Computed values

We ran HSE06 on r2SCAN geometries on an In atom (bonded to 6 O; 3.16 Å from the defect) at interstitial H (charge -1; as a hydroxyl; nearest metals In at 2.6 Å, In at 2.7 Å, In at 2.7 Å, In at 3.2 Å and In at 3.2 Å) in amorphous In2O3 (remark: such values missed their lab check, which had only other elements; a learned potential made the glass; it may ionize in a larger cell; metals trap two of the electrons, and in HSE06 such forms are almost never as stable as charge +1; includes a lasting rearrangement of the glass) and found that its quadrupole coupling constant C_Q of ¹¹⁵In is -135 MHz.
When an In atom (bonded to 5 O; 3.69 Å from the defect) at an O vacancy (charge +2; the missing O was bonded to 1 In, 1 Ga and 1 Zn; nearest metals In at 2.6 Å, Zn at 2.7 Å, Zn at 2.8 Å, Ga at 2.9 Å and In at 3.1 Å) in non-crystalline InGaZnO4 formed by cooling at 270 kelvin per picosecond is calculated with r²SCAN (remark: such values missed their lab check, which had only other elements; a learned potential made the glass; includes a lasting rearrangement of the glass), the quadrupole coupling constant C_Q of ¹¹⁵In is 263 MHz and the asymmetry parameter of the nuclear quadrupole interaction is 0.30.
We ran r2SCAN with semicore states on an In atom (bonded to 5 O at 2.03 to 2.27 Å) in amorphous indium gallium oxide with an atomic In:Ga ratio of 1:1 (sample 2, generated by quenching, no defect introduced) (remark: such values missed their lab check, which had only other elements; a learned potential made the glass; the sign means little, as η is near 1) and found that its quadrupole coupling constant C_Q of ¹¹⁵In is 234 MHz.
We ran r²SCAN on an In atom (bonded to 5 O at 2.04 to 2.42 Å) in amorphous multicomponent oxide with In, Ga and Zn cations in a mole ratio of 2:2:1 (sample 5, generated by quenching, no defect introduced) (remark: such values missed their lab check, which had only other elements; a learned potential made the glass) and found that its quadrupole coupling constant C_Q of ¹¹⁵In is -341 MHz and its asymmetry parameter of the nuclear quadrupole interaction is 0.54.
When an In atom (bonded to 4 O; 3.79 Å from the defect) at an O vacancy (charge 0; the missing O was bonded to 2 In, 1 Ga and 1 Zn; nearest metals Ga at 1.3 Å, In at 2.0 Å, In at 2.4 Å, Zn at 2.5 Å and In at 3.5 Å) in amorphous multicomponent oxide with In, Ga and Zn cations in a mole ratio of 4:1:1 is calculated with LAK on r2SCAN geometries (remark: such values missed their lab check, which had only other elements; a learned potential made the glass; the sign means little, as η is near 1), the quadrupole coupling constant C_Q of ¹¹⁵In is -202 MHz.
We ran r²SCAN on an In atom (bonded to 6 O at 2.05 to 2.49 Å) in amorphous multicomponent oxide with In, Ga and Zn cations in a mole ratio of 10:1:1 (sample 4, generated by quenching, no defect introduced) (remark: such values missed their lab check, which had only other elements; a learned potential made the glass) and found that its quadrupole coupling constant C_Q of ¹¹⁵In is -203 MHz and its asymmetry parameter of the nuclear quadrupole interaction is 0.74.
We ran HSE06 on r2SCAN geometries on an In atom (bonded to 5 O; 2.75 Å from the defect) at an O vacancy holding two H (charge 0; as two H on metals; the missing O was bonded to 1 In and 2 Ga; nearest metals Ga at 1.9 Å, In at 2.4 Å, In at 3.1 Å, Ga at 3.3 Å and Ga at 3.4 Å) in amorphous indium gallium oxide with an atomic In:Ga ratio of 1:2 (remark: such values missed their lab check, which had only other elements; a learned potential made the glass; includes a lasting rearrangement of the glass) and found that its quadrupole coupling constant C_Q of ¹¹⁵In is 109 MHz.
We ran LAK on r2SCAN geometries on an In atom (bonded to 6 O; 3.09 Å from the defect) at interstitial H (charge -1; as a hydroxyl; nearest metals Zn at 2.3 Å, Zn at 2.5 Å, In at 2.5 Å, In at 2.8 Å and Ga at 3.0 Å) in amorphous multicomponent oxide with In, Ga and Zn cations in a mole ratio of 3:1:1 (remark: such values missed their lab check, which had only other elements; a learned potential made the glass; metals trap two of the electrons, and in HSE06 such forms are almost never as stable as charge +1; includes a lasting rearrangement of the glass) and found that its quadrupole coupling constant C_Q of ¹¹⁵In is -184 MHz.
When an In atom (bonded to 6 O at 2.13 to 2.56 Å) in amorphous multicomponent oxide with In, Ga and Zn cations in a mole ratio of 3:1:2 (sample 3, generated by quenching, no defect introduced) is calculated with r²SCAN (remark: such values missed their lab check, which had only other elements; a learned potential made the glass), the quadrupole coupling constant C_Q of ¹¹⁵In is 185 MHz and the asymmetry parameter of the nuclear quadrupole interaction is 0.29.
We ran r²SCAN on an In atom (bonded to 5 O at 2.01 to 2.27 Å) in amorphous In-Zn oxide (In:Zn = 1:2) (defect-free, quenched sample 2) (remark: such values missed their lab check, which had only other elements; a learned potential made the glass) and found that its quadrupole coupling constant C_Q of ¹¹⁵In is -204 MHz and its asymmetry parameter of the nuclear quadrupole interaction is 0.89.
We ran r²SCAN on an In atom (bonded to 4 O at 1.97 to 2.14 Å) in amorphous multicomponent oxide with In, Ga and Zn cations in a mole ratio of 4:2:3 (sample 5, generated by quenching, no defect introduced) (remark: such values missed their lab check, which had only other elements; a learned potential made the glass) and found that its quadrupole coupling constant C_Q of ¹¹⁵In is -350 MHz and its asymmetry parameter of the nuclear quadrupole interaction is 0.48.
We ran r²SCAN on an In atom (bonded to 5 O and 1 H; to 6 O without the defect; 2.30 Å from the defect) at an O vacancy holding one H (charge +1; as H on metal; the missing O was bonded to 2 In, 1 Ga and 1 Zn; nearest metals Ga at 2.0 Å, In at 2.3 Å, In at 2.5 Å, Zn at 2.5 Å and In at 3.4 Å) in amorphous multicomponent oxide with In, Ga and Zn cations in a mole ratio of 5:1:3 (remark: such values missed their lab check, which had only other elements; a learned potential made the glass; the sign means little, as η is near 1) and found that its quadrupole coupling constant C_Q of ¹¹⁵In is -201 MHz and its asymmetry parameter of the nuclear quadrupole interaction is 0.90.
We ran LAK on r2SCAN geometries on an In atom (bonded to 6 O; 2.99 Å from the defect) at an O vacancy holding two H (charge 0; as two H on metals; the missing O was bonded to 3 In; nearest metals In at 1.9 Å, In at 2.1 Å, In at 2.1 Å, In at 3.7 Å and In at 3.7 Å) in amorphous indium gallium oxide with an atomic In:Ga ratio of 3:1 (remark: such values missed their lab check, which had only other elements; a learned potential made the glass) and found that its quadrupole coupling constant C_Q of ¹¹⁵In is 182 MHz.
When an In atom (bonded to 6 O; 3.06 Å from the defect) at interstitial H (charge -1; as H on metal; nearest metals In at 1.9 Å, Ga at 2.4 Å, In at 2.6 Å, Ga at 2.9 Å and In at 3.0 Å) in amorphous In-Ga oxide (In:Ga = 2:1) is calculated with HSE06 on r2SCAN geometries (remark: such values missed their lab check, which had only other elements; a learned potential made the glass; usually not the lowest form at this charge), the quadrupole coupling constant C_Q of ¹¹⁵In is -368 MHz.
We ran HSE06 on r2SCAN geometries on an In atom (bonded to 5 O and 1 H; to 5 O without the defect; 1.92 Å from the defect) at interstitial H (charge -1; as H on metal; nearest metals In at 1.9 Å, In at 1.9 Å, In at 3.0 Å, In at 3.1 Å and In at 3.4 Å) in amorphous In-Zn oxide (In:Zn = 2:1) (remark: such values missed their lab check, which had only other elements; a learned potential made the glass; the structure isn't a minimum in HSE06; usually not the lowest form at this charge) and found that its quadrupole coupling constant C_Q of ¹¹⁵In is 271 MHz.
We ran LAK on r2SCAN geometries on an In atom (bonded to 5 O; 3.14 Å from the defect) at an O vacancy holding one H (charge +1; as H on metal; the missing O was bonded to 1 In and 3 Zn; nearest metals In at 1.9 Å, Zn at 2.0 Å, Zn at 2.0 Å, Zn at 2.3 Å and Zn at 3.4 Å) in amorphous indium zinc oxide with an atomic In:Zn ratio of 1:3 (remark: such values missed their lab check, which had only other elements; a learned potential made the glass; includes a lasting rearrangement of the glass) and found that its quadrupole coupling constant C_Q of ¹¹⁵In is 293 MHz.
We ran r²SCAN on an In atom (bonded to 6 O at 2.08 to 2.37 Å) in amorphous multicomponent oxide with In, Ga and Zn cations in a mole ratio of 1:2:1 (sample 1, generated by quenching, no defect introduced) (remark: such values missed their lab check, which had only other elements; a learned potential made the glass) and found that its quadrupole coupling constant C_Q of ¹¹⁵In is 227 MHz and its asymmetry parameter of the nuclear quadrupole interaction is 0.48.
When an In atom (bonded to 5 O; to 6 O without the defect; 3.66 Å from the defect) at an O vacancy (charge +2; the missing O was bonded to 2 In and 2 Zn; nearest metals Zn at 2.1 Å, In at 2.1 Å, In at 2.5 Å, Zn at 2.7 Å and Zn at 3.3 Å) in amorphous multicomponent oxide with In, Ga and Zn cations in a mole ratio of 1:1:2 is calculated with LAK on r2SCAN geometries (remark: such values missed their lab check, which had only other elements; a learned potential made the glass), the quadrupole coupling constant C_Q of ¹¹⁵In is -147 MHz.